Computed values

## Sc3GeSe2 (105) surface (space group Immm)
r²SCAN results
surface energy σ: 0.74 J/m2

## TiSnO3 (space group R3m), (11-23) surface
r²SCAN results
surface energy σ: 0.68 J/m2

## tungstia (310) surface (space group I-42d)
r²SCAN+U results
surface energy σ: 0.62 J/m2

## AlFe4CuS8 (310) surface (space group F-43m)
r²SCAN results
surface energy σ: 0.49 J/m2

## CsK8Br (space group P3m1), (01-11) surface
r²SCAN+rVV10 results
surface energy σ: 0.15 J/m2

## ordered KIn0.5Al0.5Sn2 (010) surface (space group Cc)
r²SCAN+rVV10 results
surface energy σ: 0.70 J/m2

## Al5CoTe3O18 (12-31) surface (space group P321), spin-unpolarized
r²SCAN results
remark: may be polar
surface energy σ: 1.71 J/m2

## CaFeO3 (space group Pnma), (10-1) surface
r²SCAN results
surface energy σ: 1.28 J/m2